First-principles data

optB86b-vdW gives tetragonal CSe2 [P42/mnm, #136] a B_0 of 6 GPa. MACE-MPA-0 (machine-learned potential) gives tetragonal Al4PBiSb2 [I-42m, #121] a B_0 of 57 GPa. PET-OMAD-S (machine-learned potential) gives orthorhombic Ag2Sn [Cmcm, #63] (cell parameters taken from Ag2Al) a B_0 of 207 GPa. r2SCAN meta-GGA predicts that Hf3Ta5N8 [Amm2] has a B_0 of 323 GPa. r2SCAN meta-GGA gives MnNiSn [F-43m] a B_0 of 102 GPa. EAM (force field) gives monoclinic Co2Pt3Ni2 [Cm, #8] a B_0 of 207 GPa. HSEsol gives tetragonal Cs2CdF4 [I4/mmm, #139] (cell parameters taken from Cs2MnF4) a B_0 of 59 GPa. r2SCAN meta-GGA predicts that HfCr2AlC2 [P63/mmc] has a B_0 of 154 GPa.